Simulation summary

tetragonal ordered Mg0.5Cd0.5Se in P4mm, no. 99 / r²SCAN+rVV10 / density of states within about 0.2 eV of the Fermi energy 0.099 states/eV per atom
rhombohedral As2CdTi in R3m, no. 160 / PET-OMAD-S (machine-learned potential) / Hill shear modulus 12.24 GPa / Hill-averaged Young's modulus 32.82 GPa / second-order elastic constant C11 82.13 GPa / second-order elastic constant C12 61.78 GPa / second-order elastic constant C13 -0.03 GPa / second-order elastic constant C33 53.53 GPa
α-Al2O3 in R-3c, no. 167, pressure: 15 GPa / GGA-PBE / calculated E_g 6.50 eV [observed: Al2O3 (α, R-3c) at ambient pressure: band gap 8.8 eV (300 K)]
CoNiSi4 in R-3m / GFN1-xTB (tight binding) / average volume per atom 14.2 Å³/atom
orthorhombic ordered InTe0.5S0.5 in Fmmm, no. 69 / r²SCAN / average volume per atom 30.2 Å³/atom
rutile O2Sn, ε_biax = +3% in the (001) plane, all other strains zero / GGA-PBE / lowest zone-centre optic mode frequency (negative when imaginary) 127.0 1/cm
orthorhombic AlAsGaN in Pmm2, no. 25, -3% [001] uniaxial strain / PBE+D3(BJ) / average volume per atom 16.1 Å³/atom
monoclinic CdCoS2Sb2 in Pm, no. 6 / DFT-LDA / E_f -0.31 eV atom⁻¹